First-principles data

Crystal; Space group; Case; Functional; Remark; Result
amorphous In-Ga-Zn oxide (In:Ga:Zn = 1:4:1); -; "O atom (bonded to 3 Ga; 2.99 Å from the defect) at an O vacancy holding two H (charge +2; as one H on metal and a hydroxyl; the missing O was bonded to 3 Ga; nearest metals Ga at 1.8 Å, Ga at 2.4 Å, Ga at 2.8 Å, Ga at 2.9 Å and Ga at 3.1 Å)"; r²SCAN; "not checked against measurements; a learned potential made the glass; without the cell's charged background, about 0.2 eV higher per unit of positive charge; with the core hole its sign may differ"; "initial-state O 1s core-level binding energy shift relative to the O average in the defect-free film 0.04 eV; ΔE_B(O 1s, initial state) with respect to the same site in the defect-free cell -0.11 eV"
beta-Si3N4; P63/m; C on Si's site, charge -2; r²SCAN; such values missed their lab check; "defect-induced change in the 1s binding energy of one nitrogen atom 2.9 Å from the center of the defect (initial-state model, relative to the perfect crystal) -0.82 eV; defect-induced change in the 1s binding energy of one nitrogen atom 3.4 Å from the center of the defect (initial-state model, relative to the perfect crystal) -1.01 eV; defect-induced change in the 1s binding energy of one nitrogen atom 3.8 Å from the center of the defect (initial-state model, relative to the perfect crystal) -1.27 eV"
zinc blende AlN co-doped with 12.5% Mg and 12.5% Zr on the cation sites; -; cell and ions relaxed to zero stress, single Al36Mg6Zr6N48 SQS cell; r2SCAN+rVV10; -; "N effective coordination number 3.9; average bond distance of N to its bonded neighbors 1.931 angstrom"
wurtzite AlN with Li on 8.33% of the cation sites and Ta on 8.33% of the cation sites; -; stress-free, one quasi-random Al40Li4Ta4N48 cell; r2SCAN+rVV10; -; "unit-cell volume per cation site 21.44 Å3; lattice constant ratio (c/a) 1.564; mean wurtzite u value 0.3907"
decomposition of surface-bound Al(CH3)ClI to surface-bound AlClI and CH3 on aluminum-terminated Al3Ta(110); -; -; rev-vdW-DF2; the saddle has no imaginary mode on a rigid slab; "d(Al–C) at the transition state for the bond being cleaved 3.58 angstrom; Bader charge on the adsorbate in the transition state (net) -1.29 e; zero-point vibrational energy correction to the forward reaction barrier -0.03 eV"
*COOH → *CO2 + *H on the Al/Ir-terminated IrAl(110) facet; -; -; rev-vdW-DF2; not checked against measurements; surface reaction energy ΔE, each adsorbate in its own cell 0.05 eV
S on W's site in free-standing monolayer WS2 (2H) under 2% biaxial compression; -; -; dielectric-dependent range-separated hybrid r2SCAN; a charge is only barely stable; "preferred charge state when the Fermi level lies at the middle of the band gap 0.00 e; maximum stable defect charge q_max 1 e; lower end of the range of stable charges -2 e"
Al_6 cluster on the clean distorted cubic TaN(100) surface; -; no reaction with the surface; r2SCAN+rVV10; "this method missed its lab check; a larger cell may hold a lower, longer shape; the slab's magnetism may be an artefact; a soft, vacancy-free slab, unlike the real crystal"; energy of the heaped or upright form less the flat-lying form 0.05 eV
low-density a-InGaZnO4 (ρ = 5.24 g/cm³); -; "In atom (bonded to 6 O; 3.08 Å from the defect) at interstitial H (charge -1; as H on metal; nearest metals Zn at 1.6 Å, Zn at 1.7 Å, Ga at 2.7 Å, Zn at 3.1 Å and In at 3.1 Å)"; HSE06 on r2SCAN geometries; "such values missed their lab check, which had only other elements; a learned potential made the glass; usually not the lowest form at this charge"; ¹¹⁵In NMR quadrupolar coupling parameter C_Q 108 MHz
Sr and Ge co-doped wurtzite GaN (8.33% and 8.33% of cation sites, respectively); -; cell and ions relaxed to zero stress, single Ga40Sr4Ge4N48 SQS cell; r2SCAN+rVV10; -; "mean in-plane Born effective charge of N (plane normal to c) -2.67 e; mean Born dynamical charge of N along [0001] or [001] (c axis) -2.80 e"
AlN(10-10) with one NH2 on each surface Al atom and one H on each surface N atom; -; "surface N atom (bonded to 4 Al; 2.7 Å below the surface's top heavy atom; one of 6 alike)"; r2SCAN on r2SCAN+rVV10 geometries; -; "atoms-in-molecules (AIM) charge on N in the ground state -2.40 e; q_Bader(N) with the core hole (hole charge included) -1.76 e"
vapor-phase elimination of atomic Cl from SiCl3(OH) to give SiCl2(OH); -; -; B2GP-PLYP-D3(BJ)//ωB97X-D3(BJ); not checked against measurements; BDE(0 K) 4.72 eV
Si(100)-(2×1), with one H on each dimer atom; -; etch step (*Si)2(*SiH)SiH + F(g) → (*Si)2(*SiH)Si• + HF(g) (F• taking H), 1.18 nm² cell; HSE06-D3(BJ)//r2SCAN+rVV10 with a ωB97M-V cluster correction; "r2SCAN+rVV10 missed its lab check on barriers; no saddle was found; semilocal DFT tends to lower or remove radicals' barriers"; overall energy barrier, desorption included (largest energy rise from any state to any later state) 0.11 eV
gas-phase ion-pair formation e⁻ + BMe2Cl → BMe2⁺ + Cl⁻ + e⁻; -; -; CCSD(T)//ωB97X-D3(BJ); not checked against measurements; 0 K thermochemical limit for the reaction 7.88 eV
Cu (111), bare; -; "reaction Ru(tmm)(CO)3 → Ru(tmm)(CO)2* + CO* (Ru(tmm)(CO)3 = tricarbonyl(trimethylenemethane)ruthenium) at a full inhibitor layer of benzotriazole (bound by benzotriazole → C6H4N3* + ½ H2; 4.7 per nm²), A = 1.48 nm² per cell"; rev-vdW-DF2//r2SCAN+rVV10; "not checked against measurements; a surface atom is drawn up, over an unknown barrier; from a constrained structure, not a true saddle"; "ΔE‡ relative to the separated reactants 2.62 eV; transition-state energy relative to the adsorbed state 2.99 eV; transition-state destabilization by the inhibitor (positive if raised), inhibited minus uninhibited surface at their respective best sites 2.69 eV"
Na–P pair (neutral atoms, isolated); -; head-on impact, CM-frame energies, lowest electronic state obtained; scalar-relativistic ωB97M-V; not checked against measurements; "closest-approach distance at 1 eV 1.917 angstrom; closest-approach distance at 3 eV 1.735 angstrom; closest-approach distance at 10 eV 1.393 angstrom; closest-approach distance at 30 eV 1.072 angstrom; closest-approach distance at 100 eV 0.793 angstrom; closest-approach distance at 300 eV 0.586 angstrom"